Crystal	Symmetry	System	Method	Remark	Heat of formation [eV/atom]	experiment
HfSi2N4	Cc	-	MACE-MPA-0 (machine-learned potential)	-	-1.1	-
Sc2PCl	Fmmm	-	rSCAN	doubtful: it includes the strain energy of another functional's geometry	-1.3	-
B2 RhIn	-	-	MACE-MPA-0 (machine-learned potential)	-	-0.4	-
WSeTe	Pm	-	optB88-vdW	-	-0.2	-
ordered Hf0.5Ti0.5NbN2	P2/m	-	PBEsol	-	-1.8	-
ScNbPb2F6	Amm2	-	rVV10	-	-2.5	-
cubic Y2O3	Ia-3	-	r2SCAN+rVV10	doubtful: it includes the strain energy of another functional's geometry	-4.0	formation enthalpy = -1905 kJ/mol (C-type)
tetragonal ZrH2	-	-	PBEsol	doubtful: it includes the strain energy of another functional's geometry	-0.7	formation enthalpy = -38.9 kcal/mol (298 K, oxygen combustion calorimetry)
ordered W0.5Mo0.5	R-3m	-	SevenNet-0 (machine-learned potential)	-	0.1	-
Ta2VC3	C2/m	ordered variant in C2/m	PBEsol	-	-0.6	-
ScIn2P2As	P-6m2	-	LDA	-	-0.2	-
ordered MoSSe0.5Te0.5	P3m1	-	rVV10	-	-0.6	-